## ordered Ba<sub>0.5</sub>Sr<sub>0.5</sub>Hf<sub>0.5</sub>Ti<sub>0.5</sub>O<sub>3</sub> [#47], uniaxial strain ε = +1.5% along [001]
DFT (r2SCAN) results
calculated band gap: 2.7 eV